Calculated properties

Compound, Space group, System, Functional, Remark, Result
GaGeNSr2, No. 11, "substitutional lanthanum impurity at the strontium site, crystallographic site 2e, x/a = 0.2, y/b = 0.25, z/c = 0.97", r²SCAN with HSE06 band edges, -, (+/0) CTL above the VBM 0.47 eV; (+/0) CTL below the CBM 0.02 eV
BaTa2O6, P-31m, C on O's site, r²SCAN with HSE06 band edges, further charges may be stable, (−/2−) CTL above the VBM 3.20 eV; (−/2−) CTL below the CBM 2.73 eV